| Compound | Symmetry | System | Functional | Result |
|---|---|---|---|---|
| MoFeRh14 | P4/mmm | neutral Fe-on-Rh antisite (site 4 of 5), 32-atom cell | GGA-PBEsol | N(E) within ~0.4 eV of E_F 1.217 states/eV per atom; spin polarization near E_F 2.69 %; maximum atom-resolved spin moment 2.863 μB |
| Ba3Sr3TiO8 | No. 12 | - | HSE | average nearest-neighbor distance around Sr (CN = 6) 2.604 Å; average nearest-neighbor distance around Ba (CN = 6) 2.643 Å |
| ZrGe2O6 | No. 162 | - | SevenNet-0 (machine-learned potential) | elastic constant C44 118.0 GPa; Voigt-Reuss-Hill Poisson ratio ν_VRH 0.286; aggregate compressional wave velocity V_P 7.682 km/s; polycrystalline transverse sound velocity 4.204 km/s; Debye characteristic temperature from elastic data 631.0 K |
| Ge3Si11 | No. 8 | Si-site Mg (site 4 of 11), 3.03% Mg substitution | HSE | computed largest energy gap near the Fermi level 0.735 eV; computed HOMO-LUMO gap 0.000 eV |